First-principles data

compound; symmetry; theory; result
Rb2PtAs2; Cmcm; r²SCAN+rVV10; "computed Kane parameter E_p for the transition across the lowest direct bandgap 0.00 eV; computed optical absorption edge minus bandgap 0.73 eV"
Ba3Ir4; Immm; r2SCAN meta-GGA; magnetization M 0.11 μ_B/atom